First-principles data

* C4NbZr3 (Cmmm, No. 65): GGA-PBEsol density of states within about 0.4 eV of the Fermi energy 0.257 states/eV per atom
* A15 GeNb3 (Pm-3n, No. 223), substitutional vanadium on the germanium site, 1 in 8: rev-vdW-DF2 (remark: doubtful: it includes the strain energy of another functional's geometry) ΔE_sub 0.45 eV
* GeInTe (R-3m, No. 166), isolated sheet, 2 layers: PBEsol+D3(BJ) cleavage energy Ecl 0.56 J/m^2
* fluorite O2Pu, V_O⁰ center, 24-atom cell: TM net spin magnetization integrated over the cell 34 Bohr magnetons, maximum local spin moment 4.356 Bohr magnetons
* O6Ti2Zr (C2, No. 5): evGW@r2SCAN calculated width of the largest electronic gap close to EF 7.493 eV, calculated energy gap between occupied and unoccupied states 7.493 eV
* Fe2Co3, (0001) film, about 10 Å thick ({111} on the underlying cubic axes): HISS (remark: not the ground state) calculated energy gap 0.00 eV
* SrPdIn4 (Cmcm): HSE12s density of states within about 0.4 eV of the Fermi energy 0.341 states/eV per atom
* GePdSe4 (P-1, No. 2), Ga_Ge center, 1 in 6: rVV10 density of states within about 0.4 eV of the Fermi energy 0.434 states/eV per atom
* ZnCu3S4 (P-43m): PET-OMAD-S (machine-learned potential) E_f -0.34 eV atom⁻¹
* ZrPdNiSn (F-43m), (110) surface, 4.5 Å film: HSE06 calculated energy gap 0.00 eV
* CaGa2Pt (001) (Cmcm, No. 63), 6.9 Å film: GGA-PBEsol surface energy γ 1.18 J/m^2
* Hf3PtS8, neutral Pt-on-Hf antisite (site 1 of 2) in a sheet, 36-atom cell, from the pure elements: optPBE-vdW (remark: doubtful: it includes the strain energy of another functional's geometry) energy of formation 4.02 eV